{"formula": "clean Si0.5Ge0.5(001)-2×1", "case": "band of the bend of SiH bonded to Ge and two Si (2 modes per cell) at the reacting site after the step AsH3(g) → AsH2* + H* (at the two atoms of one dimer (bare Si and bare Si)), 2.5 nm² cell", "xc": "DFT-PBEsol", "remark": "not checked against measurements; the product may have lower forms", "out-of-plane IR intensity per cell [km/mol]": 0.1}